DFT results

Calculations on an In atom (bonded to 6 O; 3.03 Å from the defect) at interstitial H (charge +1; as a hydroxyl; nearest metals In at 2.5 Å, Zn at 2.5 Å, Zn at 2.8 Å, In at 2.9 Å and In at 3.0 Å) in amorphous phase of In-Ga-Zn-O with 3:2:1 cation stoichiometry with DFT (r2SCAN) (remark: such values missed their lab check, which had only other elements; a learned potential made the glass) yield a quadrupole coupling C_Q of ¹¹⁵In of 209 MHz and a field-gradient asymmetry η of 0.47. With r²SCAN with semicore states, we obtain for an In atom (bonded to 5 O at 2.09 to 2.20 Å) in amorphous phase of In-Ga-Zn-O with 10:1:1 cation stoichiometry (defect-free, melt-quenched sample 6) (remark: such values missed their lab check, which had only other elements; a learned potential made the glass) a quadrupole coupling C_Q of ¹¹⁵In of 303 MHz. Calculations on an In atom (bonded to 5 O; 3.69 Å from the defect) at an O vacancy holding two H (charge 0; as two H on metals; the missing O was bonded to 4 In; nearest metals In at 1.9 Å, In at 2.1 Å, In at 2.4 Å, In at 2.6 Å and In at 3.4 Å) in indium zinc oxide (amorphous, 2 In per 1 Zn) with DFT (r2SCAN) (remark: such values missed their lab check, which had only other elements; a learned potential made the glass) yield a quadrupole coupling C_Q of ¹¹⁵In of -194 MHz and a field-gradient asymmetry η of 0.28. Calculations on an In atom (with a share of the trapped electrons; neighbours O at 2.21, 2.26, 2.27 and 2.44 Å; nearest metal Zn at 2.73 Å; 2.05 Å from the defect) at an O vacancy (charge 0; the missing O was bonded to 2 In and 1 Zn; nearest metals Zn at 1.7 Å, In at 2.1 Å, In at 2.5 Å, Zn at 2.7 Å and In at 3.0 Å) in amorphous In-Zn oxide (In:Zn = 5:1) with HSE06 on r²SCAN geometries (remark: such values missed their lab check, which had only other elements; a learned potential made the glass; it may ionize in a larger cell) yield a quadrupole coupling C_Q of ¹¹⁵In of 241 MHz and a field-gradient asymmetry η of 0.78. With LAK on r²SCAN geometries, we obtain for an In atom (bonded to 5 O at 2.03 to 2.22 Å) in indium gallium oxide (amorphous, 2 In per 1 Ga) (defect-free, melt-quenched sample 6) (remark: such values missed their lab check, which had only other elements; a learned potential made the glass) a quadrupole coupling C_Q of ¹¹⁵In of -205 MHz. With r²SCAN with semicore states, we obtain for an In atom (bonded to 6 O at 2.06 to 2.54 Å) in amorphous phase of In-Ga-Zn-O with 4:1:1 cation stoichiometry (defect-free, melt-quenched sample 5) (remark: such values missed their lab check, which had only other elements; a learned potential made the glass) a quadrupole coupling C_Q of ¹¹⁵In of -202 MHz. Calculations on an In atom (bonded to 6 O; 3.38 Å from the defect) at interstitial H (charge +1; as a hydroxyl; nearest metals Ga at 2.4 Å, Zn at 2.5 Å, Ga at 3.2 Å, Ga at 3.3 Å and In at 3.4 Å) in InGaZnO4 quenched into the amorphous state at 270 K ps⁻¹ with LAK on r²SCAN geometries (remark: such values missed their lab check, which had only other elements; a learned potential made the glass; the sign means little, as η is near 1) yield a quadrupole coupling C_Q of ¹¹⁵In of 161 MHz. Calculations on an In atom (bonded to 6 O; 2.60 Å from the defect) at interstitial H (charge -1; as a hydroxyl; nearest metals Zn at 2.4 Å, Ga at 2.4 Å, In at 2.6 Å, In at 2.8 Å and Zn at 3.0 Å) in amorphous phase of In-Ga-Zn-O with 2:1:3 cation stoichiometry with LAK on r²SCAN geometries (remark: such values missed their lab check, which had only other elements; a learned potential made the glass; metals trap two of the electrons, and in HSE06 such forms are almost never as stable as charge +1) yield a quadrupole coupling C_Q of ¹¹⁵In of -165 MHz. With LAK on r²SCAN geometries, we obtain for an In atom (bonded to 6 O; 2.58 Å from the defect) at two interstitial H from a split H2 (charge 0; as one H on metal and a hydroxyl; the metals nearest to either H are In at 1.9 Å, In at 2.1 Å, In at 2.6 Å, In at 2.6 Å and In at 3.1 Å) in In2O3 with an amorphous structure (remark: such values missed their lab check, which had only other elements; a learned potential made the glass; includes a lasting rearrangement of the glass) a quadrupole coupling C_Q of ¹¹⁵In of -144 MHz. Calculations on an In atom (neighbours O at 2.08, 2.26, 2.27, 2.28 and 2.31 Å; H at 1.83 Å; nearest metal Ga at 3.22 Å; 1.83 Å from the defect) at interstitial H (charge -1; as H on metal; nearest metals In at 1.8 Å, In at 2.2 Å, Ga at 2.7 Å, Zn at 2.8 Å and Ga at 2.9 Å) in amorphous phase of In-Ga-Zn-O with 2:1:2 cation stoichiometry with HSE06 on r²SCAN geometries (remark: such values missed their lab check, which had only other elements; a learned potential made the glass; usually not the lowest form at this charge) yield a quadrupole coupling C_Q of ¹¹⁵In of -214 MHz and a field-gradient asymmetry η of 0.78. With LAK on r²SCAN geometries, we obtain for an In atom (bonded to 6 O; 3.88 Å from the defect) at an O vacancy (charge +2; the missing O was bonded to 1 In and 2 Ga; nearest metals Ga at 2.1 Å, In at 2.1 Å, Ga at 2.2 Å, Ga at 2.6 Å and Ga at 3.4 Å) in indium gallium oxide (amorphous, 1 In per 2 Ga) (remark: such values missed their lab check, which had only other elements; a learned potential made the glass) a quadrupole coupling C_Q of ¹¹⁵In of 102 MHz. With LAK on r²SCAN geometries, we obtain for an In atom (bonded to 5 O; to 6 O without the defect; 2.49 Å from the defect) at an O vacancy (charge +2; the missing O was bonded to 2 In and 1 Ga; nearest metals Ga at 2.1 Å, In at 2.5 Å, In at 2.7 Å, In at 3.1 Å and In at 3.2 Å) in amorphous In-Ga oxide (In:Ga = 3:1) (remark: such values missed their lab check, which had only other elements; a learned potential made the glass) a quadrupole coupling C_Q of ¹¹⁵In of -277 MHz. With HSE06 on r²SCAN geometries, we obtain for an In atom (bonded to 6 O; 3.70 Å from the defect) at an O vacancy holding two H (charge +2; as one H on metal and a hydroxyl; the missing O was bonded to 1 In and 2 Ga; nearest metals Ga at 1.9 Å, In at 2.1 Å, Ga at 2.5 Å, In at 3.1 Å and Ga at 3.5 Å) in amorphous phase of In-Ga-Zn-O with 2:3:1 cation stoichiometry (remark: such values missed their lab check, which had only other elements; a learned potential made the glass) a quadrupole coupling C_Q of ¹¹⁵In of 253 MHz. With LAK on r²SCAN geometries, we obtain for an In atom (bonded to 5 O; 3.62 Å from the defect) at an O vacancy holding one H (charge +1; as H on metal; the missing O was bonded to 3 Ga; nearest metals Ga at 1.8 Å, Ga at 2.0 Å, Ga at 2.5 Å, Ga at 3.4 Å and In at 3.6 Å) in amorphous phase of In-Ga-Zn-O with 1:4:1 cation stoichiometry (remark: such values missed their lab check, which had only other elements; a learned potential made the glass) a quadrupole coupling C_Q of ¹¹⁵In of 264 MHz.